Computed values

crystal	space group	system	functional	remark	result
Nb9Ni2Pt16	C2/m	far pair	AM05	-	density of states within about 0.4 eV of the Fermi level 0.597 states/eV per atom
Zr6NbC7	R-3m	Mn substituting for Zr (site 1 of 3), 1 in 18	MACE-MPA-0 (machine-learned potential)	-	substitution energy 3.44 eV
hexagonal ThCd₂(101̄1)	P6/mmm	13.3 Å thick film	PET-OMat-S (machine-learned potential)	-	surface energy 0.82 J/m²
La2AuZnSi2	P-6m2	(11-20) surface, 4.3 Å film	r2SCAN+SOC	-	work function 3.36 eV
orthorhombic Sr₂FeO₃(001)	Immm	12.4 Å thick film	GGA-PBEsol	doubtful	surface energy 0.59 J/m²
hexagonal Y₂TeS	P6₃/mmc	-	HSE06 hybrid DFT	-	density of states within about 0.4 eV of the Fermi level 0.262 states/eV per atom
HgGeSe	P21/m	(010) surface, 5.9 Å film	r2SCAN meta-GGA	-	ionization energy 5.08 eV
hexagonal NbMo₂N₃	P6₃22	-	DFT-LDA	doubtful: it includes the strain energy of another functional's geometry	energy of mixing from MoN and NbN in the P63/mmc structure -10.04 meV/atom
hexagonal IrPd₅(112̄0)	P6̄m2	6.8 Å thick film	r2SCAN+SOC	-	density of states within about 0.2 eV of the Fermi level 1.737 states/eV per atom
tetragonal Rb₅CoTeO₂	P4/mmm	-	DSH	doubtful	calculated widest gap near the Fermi level 1.568 eV
ErIr2Si2	I4/mmm	-	HSE12s	doubtful	density of states within about 0.4 eV of the Fermi level 0.232 states/eV per atom
RuIn3	-	(100) film, about 7 Å thick, with Ga for the outermost In	HSE06 hybrid DFT	doubtful: this k-mesh is coarse for a metal	work function 3.88 eV
BiSb2GaSe6	-	Cd substituting for Ga in a sheet, 1 in 4	DFT-LDA	doubtful	net spin moment of the cell 0.361 μB; largest spin moment on one atom 0.046 μB
cubic Laves phase UIr₂	-	-	GGA-PBEsol	-	density of states within about 0.4 eV of the Fermi level 1.764 states/eV per atom; spin polarisation near the Fermi level 33.76 %; largest spin moment on one atom 1.087 μB
tetragonal MgSc₂Si₂	P4/mbm	substitutional yttrium on the scandium site (Y_Sc), 1 out of 12	GGA-PBEsol	-	density of states within about 0.4 eV of the Fermi level 0.405 states/eV per atom
FeIr2	C2/m	(100) surface, 4.7 Å film	r2SCAN meta-GGA	not the ground state	density of states within about 0.2 eV of the Fermi level 0.865 states/eV per atom; spin polarisation near the Fermi level 13.00 %; largest spin moment on one atom 3.197 μB